At the HSE06 level, a C dangling bond (backed by three C, a C on a Si site of the top layer) with added O near the interface of SiO2 on the polar faces of 4H-SiC (model 4) (1.1 Å into the 4H-SiC from interface 1, the Si face, (0001), of 4H-SiC against SiO2) (remark: one site in one model; a lower structure may be missing; the defect moves or rebonds away from this site; its depth differs with its charge; this method missed its lab check) shows a thermodynamic transition level ε(0/-1) relative to the 4H-SiC valence band maximum of 1.76 eV.